| crystal | system | method | remark | ²⁷Al isotropic hyperfine coupling constant [MHz] | ²⁷Al dipolar hyperfine coupling b (A_∥ = a_iso + 2b) [MHz] |
|---|---|---|---|---|---|
| theta-aluminium oxide | (V_O–N_O) defect complex, charge 0, spin 1/2, on the O site with 3 Al at a mean 1.83 Å and the O site with 4 Al at a mean 1.93 Å, about Cs symmetry, nucleus: Al with 4 O at 1.87 to 1.95 Å and 1 N at 1.89 Å, 3.43 Å from the atom with the most spin, mean of 2 alike | HSE06 | this charge is never the stable one; the isotropic part lacks core polarization | 5.16 | 3.87 |